| Crystal | Symmetry | System | Method | Remark | Result |
|---|---|---|---|---|---|
| AlMgPdZr | No. 216 | with the lattice vectors of MgZrPdZn | r2SCAN | - | mean distance to the nearest neighbour 2.822 Å; mean distance from the Al site to its 8 nearest neighbours 2.822 Å |
| Ni3InSn2 | P6/mmm | +3% biaxial strain in the (0001) plane, other dimensions held | r2SCAN | - | mean distance to the nearest neighbour 2.647 Å; shortest distance from Sn to its first shell of neighbours 2.633 Å; longest distance from Sn to its first shell of neighbours 2.633 Å |
| CaFeOS | P21 | +2.4% biaxial strain in the (100) plane, other dimensions held | HSE06 | - | mean distance to the nearest neighbour 2.168 Å; shortest distance from Ca to its first shell of neighbours 2.332 Å; longest distance from Ca to its first shell of neighbours 2.342 Å |
| NiSe4Te | No. 2 | with the lattice vectors of PtTeSe4 | rVV10 | - | mean distance to the nearest neighbour 2.551 Å; mean distance from the Ni site to its 6 nearest neighbours 2.501 Å |
| CrMoS8Sn2 | No. 156 | - | r2SCAN+rVV10 | not the ground state; doubtful: two programs disagree under rVV10 | mean distance to the nearest neighbour 2.495 Å; mean distance from the Cr site to its 6 nearest neighbours 2.410 Å |
| Zr4CuAg | P4/mmm | on the lattice of Zr4AuAg | r2SCAN | - | mean distance to the nearest neighbour 2.988 Å; mean distance from the Cu site to its 12 nearest neighbours 3.025 Å |
| kesterite-type Cu2GeS4Zn | - | +3% biaxial strain in (100), no Poisson relaxation | HSE06 | - | mean distance to the nearest neighbour 2.312 Å; shortest distance from S to its first shell of neighbours 2.268 Å; longest distance from S to its first shell of neighbours 2.396 Å |
| Cu2InAlSe4 | I-4 | +1.5% biaxial strain in the (001) plane, other dimensions held | HSE06 | - | mean distance to the nearest neighbour 2.465 Å; shortest distance from In to its first shell of neighbours 2.617 Å; longest distance from In to its first shell of neighbours 2.617 Å |
| In2Lu6O | No. 225 | with the lattice vectors of Y6In2O | r2SCAN | - | mean distance to the nearest neighbour 2.631 Å; mean distance from the Lu site to its first shell of neighbours 2.405 Å |
| Cd6Co2Ni3Rh | No. 71 | with the lattice vectors of Co2RhNi3Zn6 | r2SCAN | - | mean distance to the nearest neighbour 2.462 Å; mean distance from the Cd site to its 14 nearest neighbours 2.649 Å |
| AgAu2ISe3Te | No. 8 | with the lattice vectors of AgAu2TeSe3Br | r2SCAN | - | mean distance to the nearest neighbour 2.547 Å; mean distance from the I site to its 2 nearest neighbours 2.809 Å |
| Ni2PdZn3 | No. 123 | with the lattice vectors of Rh2PdZn3 | r2SCAN | - | mean distance to the nearest neighbour 2.574 Å; mean distance from the Ni site to its 8 nearest neighbours 2.551 Å |
| CsLa2NaTe4 | No. 10 | with the lattice vectors of NaLa2TlTe4 | HSE06 | - | mean distance to the nearest neighbour 3.241 Å; mean distance from the Cs site to its 6 nearest neighbours 3.510 Å |
| Ba3AlO | Pm-3m | on the lattice of Ba3InO | r2SCAN | - | mean distance to the nearest neighbour 2.978 Å; mean distance from the Al site to its 12 nearest neighbours 3.890 Å |
| CaIrRh3Y | No. 160 | sheared by +3.6% between the [0001] and [1-100] axes | r2SCAN | - | mean distance to the nearest neighbour 2.775 Å; shortest distance from Ir to its first shell of neighbours 2.603 Å; longest distance from Ir to its first shell of neighbours 2.672 Å |
| F8InPd2 | No. 12 | uniaxial strain ∥ [010]: +1%, transverse dimensions constant | r2SCAN | - | mean distance to the nearest neighbour 1.973 Å; shortest distance from In to its first shell of neighbours 2.065 Å; longest distance from In to its first shell of neighbours 2.094 Å |